DFT results

compound, space group, theory, bulk modulus [GPa]
LiSrTiH6, F-43m, PET-OMat-S+D3(BJ) (machine-learned potential), 37